First-principles data

rev-vdW-DF2//r²SCAN+rVV10 predicts that the reaction O-H* + SiMe3(NMe2) → O-SiMe3* + HNMe2 (SiMe3(NMe2) = (dimethylamino)trimethylsilane) on dried amorphous SiO2, with strained, exposed Si and 1.4 free OH per nm² (1.45 nm² cell) (remark: r2SCAN+rVV10 missed its lab check on barriers; one patch of a glass that a learned potential made; the slab has a lower form) has an activation barrier (from the adsorbed state) of 1.29 eV and a transition-state energy (relative to the separated reactants) of -0.42 eV. rev-vdW-DF2//r²SCAN+rVV10 gives the reaction Ga(C2H5)2* → GaC2H5* + H* + C2H4(g) (β-hydride elimination; the group's β H atom goes to a surface Si atom that is three or more bonds from its site) at the two atoms of one dimer (Si-Ga(C2H5)2 and Si-H) on otherwise clean Si(001)-(2×1) surface (surface cell area 2.36 nm²) (remark: not checked against measurements; the surface rearranged as it relaxed) an activation barrier (from the start of the path) of 0.45 eV and a reverse barrier (from the adsorbed products) of 0.72 eV.